First-principles data

diamond cubic Si in Fd-3m, H on Si's site, charge +1, H relaxed off the site, like an interstitial beside a vacancy
functional: GGA-PBEsol
remark: from a small supercell, whose images affect the defect strongly
d(H–Si) for the nearest Si atom among the neighbours of H and of its original site: 1.51 angstrom
H–Si distance for the 2nd to 4th nearest Si atoms among the neighbors of H and of its initial site: 2.75 angstrom
hydrogen–silicon separation for the 5th to 7th nearest Si atoms in the combined coordination environment of H and its original site: 3.13 angstrom